With DFT (LDA), we obtain for In2O3 (space group R-3) a calculated band gap of 1.32 eV. As measured, In2O3 (Ia-3) has a band gap of 2.6 eV.
Calculations on Fr2KSbH2F4 (space group I4/mmm) with DFT (r2SCAN) yield a calculated band gap of 2.23 eV.
With DFT (r2SCAN), we obtain for CdO (space group Fm-3m) (-2.4% uniaxial strain along [001], other dimensions held) (remark: doubtful: the gap is so narrow that the bands may be crossed or inverted) a calculated band gap of 0.08 eV. Experimentally, unstrained CdO (Fm-3m) has an optical gap of 2.1 eV (mostly optical gaps, may exceed electronic gap).
With DD-PBE0, we obtain for ordered CsK₁.₅Na₀.₅H₂F (space group C2) a calculated band gap of 6.06 eV.
Calculations on ordered In₀.₂₅Ga₀.₇₅Sb₀.₂₅As₀.₇₅ (space group Pm) with HSEsol+SOC yield a calculated band gap of 0.33 eV.
With DFT (LDA), we obtain for Ca3SbIBr2 (space group P4/mmm) a calculated band gap of 1.30 eV.
With hybrid DFT (HSE06), we obtain for VZrO₄ (space group Pc) a calculated band gap of 2.53 eV.
Calculations on ordered In₀.₅Ga₀.₂₅Al₀.₂₅P (space group Cm) with DFT-PBEsol yield a calculated band gap of 1.08 eV. In the lab, In0.5Ga0.25Al0.25P (alloy, F-43m) shows a band gap of 2.25 eV (disordered alloy, at direct-indirect crossover composition).
Calculations on GaPdCaSr (space group Amm2) with hybrid DFT (HSE06) yield a calculated band gap of 0.00 eV.
Calculations on AgBaN₂ (space group P4/mmm) with DFT (r2SCAN) yield a calculated band gap of 0.00 eV.
Calculations on AlCe₃N (space group Pm3̄m) with hybrid DFT (HSE06) yield a calculated band gap of 0.00 eV.
With DFT-PBEsol, we obtain for Zn₂Rh₃Sr (space group P6/mmm) a calculated band gap of 0.00 eV.